* Na2Bi2ZrTi3O12 (P4): G0W0 from r2SCAN (with r2SCAN's spin-orbit coupling added) calculated least direct gap by G0W0 with spin-orbit coupling 3.77 eV, calculated excess of the least direct gap over the band gap by G0W0 with spin-orbit coupling 0.07 eV
* trigonal CsK2YNb2O8 (P3m1): G0W0 from r2SCAN (with r2SCAN's spin-orbit coupling added) calculated least direct gap by G0W0 with spin-orbit coupling 6.82 eV, calculated excess of the least direct gap over the band gap by G0W0 with spin-orbit coupling 0.07 eV
* trigonal NaSi2N3 (P31): G0W0 from r2SCAN calculated least direct gap by G0W0 with spin-orbit coupling 6.39 eV, calculated excess of the least direct gap over the band gap by G0W0 with spin-orbit coupling 0.00 eV
* tetragonal Rb4Ge9 (I4mm): G0W0 from r2SCAN (with r2SCAN's spin-orbit coupling added) calculated least direct gap by G0W0 with spin-orbit coupling 2.28 eV, calculated excess of the least direct gap over the band gap by G0W0 with spin-orbit coupling 0.33 eV
* Ca2BeN2 (I4/mmm): G0W0 from r2SCAN calculated least direct gap by G0W0 with spin-orbit coupling 2.47 eV, calculated excess of the least direct gap over the band gap by G0W0 with spin-orbit coupling 0.08 eV